formula; space group; system; functional; remark; mean Fermi velocity [×10⁵ m/s]
lanthanum ruthenium aluminum boride LaRu2Al2B; P4/mmm, No. 123; geometry optimized at the r²SCAN level; PBEsol; -; 4.40
Cs; P63/mmc; r2SCAN structure; HSE06; -; 6.68
cubic Laves phase CaPd2; -; geometry optimized at the r²SCAN level; r2SCAN + spin-orbit coupling; -; 4.68
TiCu3 intermetallic; Pmmn, No. 59; DFT-r2SCAN optimised structure, a_0 < c_0 < b_0; r2SCAN; -; 3.46
TaPtTe5; Cmcm; r2SCAN structure, axes a < b < c; PBEsol; without dispersion, so weakly bound layers or chains may lie too far apart; 7.27
CaCu5-type Pt5Sr; -; geometry optimized at the r²SCAN level; r2SCAN; -; 5.99
lutetium platinum boride LuPt2B; P6222, No. 180; geometry optimized at the r²SCAN level; LAK; -; 3.43
LaSn; Cmcm; r2SCAN structure, axes c < a < b; PBEsol; -; 3.65
L12 AlPt3; -; geometry optimized at the r²SCAN level; r2SCAN; the lattice has imaginary phonons at 295 K in one or more functionals; 4.58
ZrPtAl; P-62m; r2SCAN structure; HSE06; -; 4.49
zirconium silicide Zr2Si; I4/mcm, No. 140; geometry optimized at the r²SCAN level; LAK; -; 5.08
La3Tl5 intermetallic; Cmcm, No. 63; relaxed using the r2SCAN functional, b the shortest axis and c the longest; r2SCAN; -; 3.53
W; -; geometry optimized at the r²SCAN level; r2SCAN + spin-orbit coupling; -; 9.68
B2 HfRu; Pm-3m; r2SCAN structure; PBEsol; -; 8.10
lutetium cobalt germanide LuCoGe2; Cmcm, No. 63; DFT-r2SCAN optimised structure, a_0 < c_0 < b_0; LAK; -; 6.40
NiAs-type ScTe; P63/mmc, No. 194; geometry optimized at the r²SCAN level; LAK; without dispersion, so weakly bound layers or chains may lie too far apart; 4.06
Na2Tl; C2221; r2SCAN structure, axes a < c < b; PBEsol; -; 3.22
Lu3Os intermetallic; Pnma, No. 62; geometry optimized at the r²SCAN level, axis convention c < a < b; r2SCAN + spin-orbit coupling; -; 2.28
rhenium boride Re7B3; P63mc, No. 186; geometry optimized at the r²SCAN level; r2SCAN + spin-orbit coupling; -; 2.79
Pd3Pb2Se2; R-3m; r2SCAN structure; HSE06; -; 4.03
La2Zn5Pb intermetallic; Cmcm, No. 63; DFT-r2SCAN optimised structure, a_0 < c_0 < b_0; r2SCAN; -; 4.26
RhGa3 intermetallic; Cmcm, No. 63; DFT-r2SCAN optimised structure, a_0 < c_0 < b_0; LAK; -; 6.56
3R-CS2Ta2; R-3m, No. 166; geometry optimized at the r²SCAN level; PBEsol; without dispersion, so weakly bound layers or chains may lie too far apart; 6.37
boron carbide (B13C2); -; geometry optimized at the r²SCAN level; PBEsol; -; 3.68